Calculated properties

## Hf3C2Si (#194), Ge on the Si site (GeSi), x_Ge = 25%
LDA results
density of states within about 0.4 eV of the Fermi energy: 0.248 states/eV per atom

## Nb2Mo2S3Se5 (#156), As on the Se site (AsSe) (site 2 of 5), 1 in every 15 substituted
rVV10 results
density of states within about 0.4 eV of the Fermi energy: 0.590 states/eV per atom

## NbFe2 (#227), neutral Nb vacancy (VNb), supercell of 24 atoms
TPSS results
density of states within about 0.4 eV of the Fermi energy: 1.095 states/eV per atom
degree of spin polarisation around EF: 1.94 %
total spin magnetic moment of the cell: 24.32 μB
largest atomic spin magnetic moment: 1.868 μB

## Sn2GeSi (#12)
rMS-RPBEl results
density of states within about 0.4 eV of the Fermi energy: 0.160 states/eV per atom

## RuCo2Al3 (P4/mmm), neutral Al vacancy (8-fold site), 24-atom cell
PBEsol results
density of states within about 0.4 eV of the Fermi energy: 0.803 states/eV per atom

## CaCo5 (P6/mmm), La substituting for Ca, 1 in 6
PBEsol results
density of states within about 0.4 eV of the Fermi energy: 1.374 states/eV per atom
degree of spin polarisation around EF: -72.89 %
largest atomic spin magnetic moment: 1.677 μB

## Mg3PdGa2Al3 (#157), neutral Al vacancy (VAl), supercell of 27 atoms
HSE12 results
density of states within about 0.4 eV of the Fermi energy: 0.270 states/eV per atom

## CrFeRh14 (P4/mmm)
PBEsol results
density of states within about 0.4 eV of the Fermi energy: 1.241 states/eV per atom
degree of spin polarisation around EF: 7.52 %
largest atomic spin magnetic moment: 2.794 μB